Relaxed structures from a DFT study of Ni on Si's site at the Si core of the Frank partial of vacancy type in SiC (P63mc)

They can include metastable forms and reference structures, such as a clean host or a free molecule. Learned potentials proposed many of the starting structures, and made any amorphous part.

The defect in the dipole's cell (C360NiSi359), relaxed in r2SCAN:
720
Lattice="15.9459 -19.0004 0.0069 16.0182 19.0004 0.1043 0 0 12.3107" pbc="T T T"
Si 19.473 -8.434 0.048
C 14.198 -6.487 0.049
C 21.252 -8.998 0.052
C 19.481 -6.546 0.071
Si 15.984 -5.927 0.067
Si 21.235 -5.864 0.074
C 16.035 -4.057 0.103
C 21.253 -3.997 0.094
C 10.711 -3.707 0.066
Si 17.799 -3.432 0.109
Si 12.551 -3.335 0.102
C 17.883 -1.559 0.149
C 8.99 2.862 0.119
C 19.48 3.435 0.137
Si 21.242 3.974 0.117
Si 16.035 4.056 0.148
C 10.689 5.602 0.115
Si 7.116 5.744 0.066
C 21.273 5.844 0.099
C 16.011 5.93 0.12
Si 12.458 6.372 0.117
Si 17.771 6.571 0.111
C 7.126 7.652 0.064
C 12.468 8.251 0.095
C 17.768 8.464 0.088
Si 10.659 8.678 0.086
Si 15.991 9.078 0.089
C 10.662 10.56 0.066
C 12.695 -1.511 0.184
Si 10.984 -0.871 0.234
Si 16.141 -0.932 0.158
Si 21.37 -0.872 0.151
C 16.136 0.933 0.191
C 21.26 0.972 0.22
Si 14.397 1.55 0.206
Si 19.541 1.57 0.194
C 14.297 3.409 0.16
Si 10.736 3.743 0.152
C 11.047 0.917 0.292
Si 9.226 1.022 0.397
Si 6.354 0.231 1.222
C 4.49 -0.357 1.345
C 7.998 -3.317 1.405
C 2.625 -2.901 1.445
Si 4.455 -2.306 1.418
Si 0.782 0.324 1.428
C 25.124 0.513 1.402
C 16.777 -16.753 1.471
C 18.615 -14.201 1.52
C 13.227 -14.039 1.502
Si 15.027 -13.488 1.514
Si 20.404 -13.519 1.547
C 15.039 -11.57 1.542
C 9.72 -11.111 1.518
Si 13.283 -10.822 1.536
C 7.943 -8.389 1.501
Si 11.514 -8.147 1.538
C 6.164 -5.674 1.476
Si 7.97 -5.223 1.461
C 30.881 -0.306 1.544
Si 27.138 0.558 1.506
C 6.348 2.284 1.478
Si 2.661 2.877 1.47
C 20.4 -11.589 1.574
Si 18.607 -10.996 1.561
C 18.598 -9.096 1.581
C 13.265 -8.93 1.554
C 23.924 -8.75 1.601
Si 16.831 -8.455 1.576
Si 22.118 -8.307 1.596
C 16.847 -6.565 1.603
C 22.118 -6.438 1.61
C 11.521 -6.265 1.556
Si 18.613 -5.933 1.613
Si 13.341 -5.831 1.59
Si 23.866 -5.715 1.6
C 18.654 -4.058 1.64
C 13.401 -3.982 1.636
C 23.846 -3.894 1.596
Si 15.186 -3.416 1.647
Si 20.405 -3.392 1.64
Si 9.818 -3.011 1.608
Si 25.496 -2.977 1.593
C 29.103 -2.932 1.572
Si 24.21 -1.111 1.552
C 27.349 2.525 1.569
Si 29.179 3.026 1.579
Si 8.038 3.305 1.631
C 22.084 3.307 1.643
Si 23.871 3.744 1.569
C 8.028 5.216 1.617
C 23.914 5.613 1.591
Si 25.742 5.987 1.602
Si 9.777 6.094 1.645
Si 20.418 6.497 1.638
C 9.796 7.978 1.627
Si 7.981 8.371 1.605
C 15.123 8.422 1.632
C 20.418 8.384 1.62
Si 23.989 8.72 1.608
Si 13.329 8.939 1.63
Si 18.656 9.075 1.623
C 13.318 10.84 1.608
C 18.641 10.975 1.605
Si 11.509 11.295 1.603
Si 22.201 11.415 1.601
Si 16.857 11.632 1.603
C 11.494 13.211 1.591
C 16.839 13.556 1.584
Si 13.214 14.087 1.584
Si 18.637 14.174 1.577
Si 14.965 16.755 1.559
C 15.283 -1.553 1.694
C 20.512 -1.526 1.684
Si 13.555 -0.915 1.721
Si 18.748 -0.928 1.689
C 18.728 0.935 1.742
Si 16.981 1.563 1.728
C 11.682 3.319 1.703
C 16.902 3.439 1.691
Si 13.413 3.988 1.694
Si 18.647 4.057 1.681
C 13.373 5.84 1.66
C 18.642 5.931 1.654
Si 15.126 6.535 1.655
C 9.952 -1.18 1.802
C 13.574 0.926 1.754
Si 11.833 1.505 1.806
Ni 22.217 1.401 1.851
C 8.766 -0.069 2.044
C 7.282 -0.559 2.609
Si 7.18 -2.51 2.899
Si 3.563 0.305 2.918
C 14.034 -16.69 3.008
Si 15.869 -16.097 3.015
C 15.91 -14.172 3.047
Si 12.378 -13.297 3.046
Si 8.846 -7.85 3.039
C 8.833 -5.95 3.018
Si 5.312 -4.947 3.007
C 5.344 -3.003 2.967
C 1.713 -0.324 2.956
Si 24.455 1.29 2.977
C 3.583 2.237 2.999
Si 5.402 2.907 3.026
Si 17.71 -13.556 3.062
C 17.715 -11.637 3.093
C 12.38 -11.384 3.07
Si 15.941 -10.968 3.086
Si 21.263 -10.886 3.121
Si 10.632 -10.572 3.059
C 15.936 -9.073 3.108
C 21.252 -8.998 3.129
C 10.599 -8.68 3.069
Si 14.179 -8.364 3.1
Si 19.473 -8.434 3.126
Si 24.797 -8.044 3.141
C 14.198 -6.487 3.126
C 19.482 -6.546 3.148
C 24.798 -6.173 3.14
Si 15.984 -5.927 3.144
Si 10.662 -5.571 3.094
Si 26.519 -5.272 3.137
C 10.711 -3.707 3.143
Si 22.999 -3.332 3.141
C 26.489 -3.341 3.131
Si 28.149 -2.334 3.106
C 23.176 -1.447 3.125
C 28.032 -0.264 3.052
Si 29.949 0.359 3.078
C 24.693 3.097 3.118
Si 26.54 3.327 3.122
C 5.381 4.87 3.079
C 26.596 5.246 3.14
Si 7.116 5.744 3.143
Si 23.073 6.317 3.139
C 7.126 7.652 3.142
C 23.075 8.196 3.145
C 10.662 10.56 3.144
C 21.303 10.845 3.142
C 15.973 10.981 3.146
Si 14.173 11.551 3.143
Si 19.538 11.586 3.14
C 14.145 13.494 3.125
C 19.527 13.507 3.119
Si 15.926 14.188 3.12
C 15.898 16.118 3.099
Si 17.724 16.751 3.086
Si 21.236 -5.866 3.151
C 16.036 -4.057 3.18
C 21.257 -3.999 3.171
Si 17.8 -3.433 3.184
Si 12.551 -3.336 3.179
C 17.884 -1.561 3.221
Si 16.142 -0.934 3.233
Si 21.404 -0.914 3.227
C 8.99 2.862 3.196
C 14.299 3.409 3.236
C 19.503 3.419 3.225
Si 10.736 3.743 3.23
Si 21.267 3.94 3.214
Si 16.038 4.056 3.225
C 10.689 5.602 3.192
C 21.284 5.821 3.171
C 16.012 5.929 3.197
Si 12.458 6.373 3.194
Si 17.772 6.57 3.188
C 12.468 8.251 3.173
C 17.768 8.462 3.166
Si 10.659 8.678 3.164
Si 21.322 8.952 3.153
Si 15.991 9.077 3.166
C 12.695 -1.511 3.261
Si 10.983 -0.871 3.311
C 16.139 0.93 3.262
Si 14.4 1.549 3.28
Si 19.612 1.559 3.273
C 11.046 0.917 3.369
C 21.393 0.918 3.462
Si 9.226 1.022 3.474
Si 6.354 0.231 4.3
C 4.489 -0.357 4.423
C 16.778 -16.752 4.548
Si 7.97 -5.223 4.538
C 7.998 -3.317 4.483
C 2.625 -2.901 4.522
Si 4.455 -2.305 4.495
Si 0.783 0.325 4.504
C 25.266 0.458 4.485
Si 2.661 2.878 4.547
C 18.615 -14.201 4.597
C 13.231 -14.035 4.58
Si 15.03 -13.486 4.591
Si 20.405 -13.519 4.625
C 15.04 -11.568 4.62
C 9.73 -11.096 4.597
Si 18.607 -10.996 4.639
Si 13.285 -10.82 4.613
C 13.265 -8.929 4.631
C 7.944 -8.387 4.577
Si 11.513 -8.147 4.614
C 11.52 -6.265 4.632
C 6.164 -5.674 4.553
C 29.105 -2.932 4.648
Si 24.235 -1.111 4.641
C 30.883 -0.305 4.619
Si 27.187 0.536 4.583
C 6.347 2.284 4.556
C 27.365 2.525 4.649
Si 14.967 16.755 4.635
C 20.4 -11.589 4.651
C 18.598 -9.096 4.658
C 23.924 -8.75 4.679
Si 16.83 -8.455 4.654
Si 22.117 -8.307 4.674
C 16.846 -6.566 4.68
C 22.117 -6.439 4.688
Si 18.612 -5.935 4.69
Si 13.341 -5.831 4.667
Si 23.866 -5.717 4.682
C 18.651 -4.061 4.717
C 13.401 -3.982 4.713
C 23.847 -3.897 4.683
Si 15.186 -3.417 4.724
Si 20.402 -3.401 4.716
Si 9.818 -3.011 4.686
Si 25.5 -2.983 4.677
Si 29.186 3.03 4.658
Si 8.038 3.305 4.708
Si 23.879 3.81 4.675
C 8.028 5.216 4.695
C 23.934 5.652 4.674
C 13.373 5.839 4.737
C 18.644 5.928 4.729
Si 25.754 6.007 4.684
Si 9.776 6.094 4.723
Si 15.126 6.535 4.731
Si 20.419 6.496 4.712
C 9.796 7.978 4.705
Si 7.981 8.371 4.683
C 15.123 8.422 4.709
C 20.42 8.383 4.693
Si 23.992 8.722 4.685
Si 13.329 8.939 4.707
Si 18.656 9.074 4.699
C 13.318 10.84 4.686
C 18.642 10.975 4.682
Si 11.509 11.296 4.68
Si 22.201 11.416 4.678
Si 16.857 11.632 4.681
C 11.494 13.212 4.669
C 16.839 13.556 4.662
Si 13.214 14.087 4.661
Si 18.637 14.174 4.654
C 15.283 -1.553 4.769
C 20.503 -1.536 4.757
Si 13.555 -0.916 4.797
Si 18.745 -0.934 4.762
C 13.575 0.926 4.827
C 18.735 0.93 4.804
Si 16.983 1.562 4.792
C 11.682 3.319 4.78
C 16.904 3.437 4.766
C 22.102 3.353 4.779
Si 13.413 3.988 4.77
Si 18.65 4.051 4.76
C 9.952 -1.18 4.879
Si 11.834 1.505 4.881
Si 22.206 1.511 5.017
C 8.766 -0.069 5.122
C 7.282 -0.559 5.687
C 5.344 -3.002 6.045
Si 7.18 -2.509 5.977
C 1.713 -0.324 6.033
Si 3.563 0.306 5.995
Si 24.482 1.281 5.97
C 14.039 -16.69 6.086
Si 15.871 -16.096 6.093
C 15.912 -14.171 6.125
Si 17.711 -13.555 6.14
Si 12.384 -13.292 6.124
C 12.385 -11.379 6.149
Si 10.637 -10.565 6.138
C 10.6 -8.675 6.148
Si 8.846 -7.848 6.116
C 8.833 -5.948 6.095
Si 5.312 -4.947 6.084
C 28.06 -0.268 6.134
C 3.583 2.237 6.077
Si 5.403 2.907 6.104
C 17.716 -11.636 6.171
Si 15.942 -10.968 6.164
Si 21.263 -10.886 6.199
C 15.935 -9.072 6.185
C 21.251 -8.998 6.207
Si 14.178 -8.364 6.178
Si 19.473 -8.434 6.204
Si 24.798 -8.045 6.22
C 14.197 -6.487 6.204
C 19.481 -6.546 6.226
C 24.8 -6.174 6.22
Si 15.984 -5.928 6.222
Si 21.235 -5.865 6.23
Si 10.662 -5.571 6.171
Si 26.521 -5.272 6.216
C 21.254 -3.998 6.25
C 10.711 -3.707 6.221
Si 22.992 -3.318 6.22
C 26.494 -3.342 6.212
Si 28.157 -2.334 6.186
C 23.158 -1.423 6.2
Si 29.957 0.357 6.159
C 24.712 3.103 6.189
Si 26.548 3.335 6.199
C 5.381 4.87 6.157
C 26.605 5.255 6.217
Si 7.116 5.744 6.221
Si 23.074 6.334 6.22
C 7.126 7.652 6.219
C 23.076 8.207 6.224
C 17.769 8.463 6.242
Si 10.659 8.678 6.241
Si 21.32 8.956 6.23
Si 15.991 9.078 6.243
C 10.663 10.56 6.221
C 21.302 10.847 6.219
C 15.973 10.982 6.224
Si 14.173 11.551 6.22
Si 19.537 11.587 6.217
C 14.145 13.494 6.203
C 19.527 13.508 6.197
Si 15.926 14.188 6.197
C 15.899 16.118 6.176
Si 17.724 16.751 6.163
C 16.034 -4.058 6.257
Si 17.799 -3.435 6.261
Si 12.551 -3.336 6.256
C 17.881 -1.562 6.296
C 12.695 -1.511 6.337
Si 16.141 -0.934 6.308
Si 21.362 -0.909 6.312
C 16.139 0.931 6.332
C 8.989 2.862 6.273
C 14.298 3.409 6.312
C 19.497 3.423 6.306
Si 10.735 3.743 6.306
Si 21.252 3.993 6.299
Si 16.036 4.055 6.3
C 10.689 5.602 6.269
C 16.012 5.929 6.273
C 21.277 5.853 6.258
Si 12.458 6.373 6.271
Si 17.772 6.57 6.264
C 12.468 8.251 6.25
Si 10.984 -0.871 6.388
C 11.046 0.917 6.445
Si 14.399 1.55 6.353
Si 19.551 1.551 6.372
C 21.279 0.915 6.482
Si 9.226 1.022 6.551
Si 6.354 0.231 7.378
C 4.489 -0.357 7.501
C 25.262 0.461 7.541
C 16.78 -16.752 7.626
C 6.164 -5.673 7.631
Si 7.97 -5.223 7.616
C 7.999 -3.316 7.561
C 2.624 -2.9 7.601
Si 4.455 -2.305 7.573
Si 0.785 0.325 7.583
C 6.347 2.284 7.634
Si 2.662 2.878 7.625
C 18.616 -14.2 7.675
C 13.233 -14.034 7.658
Si 15.031 -13.486 7.669
Si 20.405 -13.519 7.703
C 15.042 -11.568 7.698
C 20.4 -11.589 7.729
C 9.731 -11.094 7.674
Si 18.607 -10.996 7.717
Si 13.286 -10.819 7.692
C 18.598 -9.096 7.736
C 13.266 -8.928 7.71
Si 16.829 -8.456 7.732
C 7.945 -8.383 7.656
Si 11.514 -8.144 7.694
C 11.521 -6.263 7.711
Si 13.341 -5.83 7.746
C 29.108 -2.933 7.728
Si 24.23 -1.103 7.71
C 30.889 -0.305 7.699
Si 27.186 0.534 7.653
C 27.368 2.525 7.725
Si 29.188 3.029 7.735
Si 23.882 3.806 7.74
C 23.934 5.652 7.747
C 11.495 13.211 7.748
C 16.839 13.557 7.74
Si 13.215 14.087 7.74
Si 18.636 14.175 7.732
Si 14.969 16.756 7.714
C 23.923 -8.75 7.757
Si 22.117 -8.307 7.752
C 16.844 -6.567 7.758
C 22.117 -6.437 7.766
Si 18.61 -5.936 7.768
Si 23.865 -5.713 7.759
C 18.647 -4.063 7.796
C 13.401 -3.982 7.791
C 23.844 -3.892 7.758
Si 15.186 -3.416 7.801
Si 20.397 -3.404 7.798
Si 9.818 -3.011 7.763
Si 25.497 -2.978 7.753
C 15.283 -1.552 7.846
C 20.491 -1.546 7.838
Si 18.734 -0.935 7.843
Si 8.039 3.305 7.786
C 16.896 3.44 7.844
C 22.097 3.365 7.838
Si 13.412 3.988 7.846
Si 18.641 4.058 7.837
C 8.028 5.216 7.772
C 13.372 5.84 7.814
C 18.64 5.934 7.806
Si 25.755 6.009 7.759
Si 9.777 6.094 7.8
Si 15.126 6.536 7.808
Si 20.413 6.514 7.792
C 9.796 7.978 7.783
Si 7.981 8.371 7.761
C 15.123 8.422 7.786
C 20.416 8.395 7.773
Si 23.994 8.728 7.764
Si 13.329 8.939 7.785
Si 18.654 9.079 7.777
C 13.319 10.84 7.763
C 18.64 10.978 7.76
Si 11.51 11.295 7.758
Si 22.201 11.417 7.756
Si 16.856 11.634 7.759
Si 13.555 -0.915 7.874
C 13.574 0.927 7.903
C 18.692 0.929 7.893
Si 16.959 1.563 7.877
C 11.681 3.319 7.857
C 9.953 -1.18 7.957
Si 11.833 1.505 7.958
Si 22.166 1.52 8.035
C 8.767 -0.069 8.2
C 7.283 -0.559 8.764
Si 24.471 1.277 9.022
C 5.344 -3.002 9.123
Si 7.18 -2.509 9.055
C 1.712 -0.324 9.113
Si 3.562 0.306 9.074
C 14.04 -16.69 9.164
Si 15.871 -16.097 9.171
C 15.912 -14.171 9.204
Si 17.711 -13.555 9.218
Si 12.381 -13.294 9.201
C 17.716 -11.636 9.249
C 12.383 -11.381 9.226
Si 15.942 -10.968 9.243
Si 10.637 -10.565 9.216
C 10.6 -8.675 9.226
Si 8.846 -7.847 9.196
C 8.833 -5.948 9.174
Si 10.662 -5.57 9.25
Si 5.312 -4.946 9.162
C 28.057 -0.268 9.211
Si 29.955 0.357 9.236
C 3.583 2.237 9.155
Si 5.403 2.907 9.182
C 5.381 4.87 9.235
Si 17.724 16.751 9.242
Si 21.263 -10.886 9.277
C 15.935 -9.072 9.264
C 21.251 -8.997 9.285
Si 14.178 -8.364 9.256
Si 19.473 -8.434 9.282
Si 24.798 -8.044 9.297
C 14.197 -6.487 9.282
C 19.481 -6.546 9.304
C 24.799 -6.173 9.296
Si 15.983 -5.928 9.3
Si 21.235 -5.864 9.309
Si 26.52 -5.271 9.293
C 16.033 -4.058 9.335
C 21.252 -3.997 9.329
C 10.711 -3.707 9.299
Si 17.797 -3.435 9.341
Si 12.552 -3.335 9.334
Si 22.99 -3.315 9.295
C 26.492 -3.34 9.288
Si 28.155 -2.333 9.263
C 23.154 -1.418 9.274
C 24.701 3.097 9.256
Si 26.544 3.328 9.271
C 26.602 5.251 9.293
C 10.689 5.602 9.347
Si 7.116 5.744 9.299
C 21.273 5.86 9.33
Si 23.073 6.335 9.294
Si 12.459 6.372 9.349
Si 17.769 6.574 9.341
C 7.126 7.651 9.297
C 23.076 8.209 9.3
C 12.468 8.251 9.328
C 17.767 8.466 9.32
Si 10.659 8.678 9.319
Si 21.32 8.958 9.309
Si 15.99 9.079 9.321
C 10.662 10.56 9.299
C 21.303 10.849 9.297
C 15.973 10.982 9.302
Si 14.173 11.552 9.299
Si 19.537 11.588 9.295
C 14.145 13.495 9.281
C 19.527 13.508 9.275
Si 15.926 14.189 9.276
C 15.899 16.119 9.256
C 17.876 -1.563 9.378
C 12.697 -1.51 9.416
Si 16.136 -0.933 9.389
Si 21.357 -0.905 9.38
C 16.123 0.931 9.416
Si 14.39 1.55 9.434
Si 19.532 1.555 9.439
C 8.99 2.862 9.351
C 14.293 3.41 9.39
C 19.49 3.427 9.378
Si 10.736 3.743 9.385
Si 21.245 4 9.363
Si 16.03 4.057 9.378
C 16.009 5.931 9.351
Si 10.985 -0.871 9.466
C 11.048 0.917 9.524
C 21.262 0.922 9.508
Si 9.227 1.022 9.629
Si 6.354 0.231 10.455
C 7.999 -3.316 10.638
C 4.49 -0.357 10.579
C 25.259 0.458 10.609
C 16.778 -16.753 10.705
C 13.23 -14.036 10.735
Si 15.029 -13.487 10.747
C 7.944 -8.386 10.735
C 6.164 -5.673 10.709
Si 7.97 -5.223 10.695
C 2.625 -2.901 10.679
Si 4.455 -2.305 10.651
Si 0.781 0.325 10.663
Si 27.176 0.532 10.727
C 6.348 2.284 10.712
Si 2.661 2.877 10.703
C 18.615 -14.201 10.753
Si 20.404 -13.519 10.78
C 15.04 -11.569 10.776
C 20.4 -11.589 10.807
C 9.73 -11.096 10.75
Si 18.607 -10.996 10.795
Si 13.284 -10.821 10.77
C 18.598 -9.096 10.814
C 13.265 -8.929 10.788
C 23.923 -8.751 10.834
Si 16.83 -8.455 10.81
Si 22.117 -8.307 10.829
Si 11.513 -8.147 10.772
C 16.846 -6.566 10.836
C 22.117 -6.438 10.844
C 11.52 -6.264 10.79
Si 18.611 -5.934 10.846
Si 13.341 -5.831 10.824
Si 23.864 -5.713 10.835
C 23.842 -3.893 10.833
Si 9.818 -3.011 10.841
Si 25.494 -2.978 10.828
C 29.104 -2.931 10.807
Si 24.226 -1.103 10.783
C 30.879 -0.305 10.781
C 27.365 2.521 10.799
Si 29.184 3.028 10.81
Si 23.874 3.809 10.804
C 23.932 5.653 10.82
Si 25.752 6.006 10.834
Si 7.981 8.371 10.838
Si 23.992 8.723 10.842
C 13.318 10.84 10.841
C 18.64 10.977 10.838
Si 11.51 11.295 10.836
Si 22.201 11.416 10.835
Si 16.857 11.634 10.837
C 11.495 13.211 10.825
C 16.839 13.556 10.817
Si 13.214 14.088 10.818
Si 18.637 14.174 10.81
Si 14.965 16.756 10.793
C 18.649 -4.06 10.874
C 13.401 -3.982 10.869
Si 15.186 -3.416 10.881
Si 20.399 -3.395 10.877
C 15.284 -1.552 10.928
C 20.494 -1.531 10.917
Si 18.734 -0.928 10.921
Si 8.039 3.305 10.864
C 11.681 3.319 10.936
C 16.891 3.441 10.919
C 22.09 3.377 10.891
Si 13.412 3.988 10.926
Si 18.635 4.062 10.909
C 8.028 5.215 10.85
C 13.373 5.84 10.893
C 18.637 5.937 10.882
Si 9.777 6.094 10.878
Si 15.126 6.536 10.887
Si 20.412 6.509 10.869
C 9.796 7.978 10.86
C 15.123 8.422 10.865
C 20.417 8.392 10.852
Si 13.329 8.939 10.863
Si 18.654 9.078 10.855
C 9.953 -1.18 11.034
Si 13.556 -0.915 10.954
C 13.574 0.927 10.987
C 18.684 0.934 10.966
Si 11.833 1.505 11.039
Si 16.955 1.565 10.954
Si 22.158 1.534 11.061
C 8.767 -0.069 11.277
C 7.283 -0.559 11.842
Si 7.18 -2.509 12.132
Si 24.429 1.286 12.058
C 14.032 -16.691 12.243
Si 15.868 -16.098 12.249
Si 5.312 -4.947 12.24
C 5.344 -3.002 12.2
C 1.712 -0.324 12.19
Si 3.562 0.305 12.151
C 3.583 2.237 12.233
C 15.91 -14.173 12.281
Si 17.71 -13.556 12.295
Si 12.377 -13.297 12.278
C 17.715 -11.637 12.326
C 12.38 -11.384 12.304
Si 15.941 -10.968 12.32
Si 10.632 -10.572 12.294
C 15.936 -9.073 12.341
C 10.599 -8.679 12.305
Si 14.179 -8.364 12.334
Si 8.846 -7.849 12.273
C 8.833 -5.949 12.252
Si 10.662 -5.571 12.328
Si 28.146 -2.335 12.342
C 23.153 -1.422 12.348
C 28.019 -0.266 12.298
Si 29.944 0.359 12.32
Si 5.403 2.907 12.259
C 24.697 3.092 12.314
Si 26.536 3.325 12.339
C 5.381 4.87 12.312
C 15.898 16.118 12.333
Si 17.724 16.751 12.32
Si 21.263 -10.886 12.354
Si 24.798 -8.045 12.374
C 24.799 -6.174 12.372
Si 26.519 -5.273 12.37
Si 22.988 -3.315 12.37
C 26.489 -3.343 12.364
C 26.597 5.245 12.369
Si 23.069 6.32 12.372
C 23.075 8.198 12.379
Si 21.32 8.953 12.388
C 21.303 10.845 12.376
C 15.973 10.981 12.379
Si 14.173 11.551 12.376
Si 19.537 11.586 12.373
C 14.145 13.494 12.359
C 19.527 13.507 12.353
Si 15.926 14.188 12.353
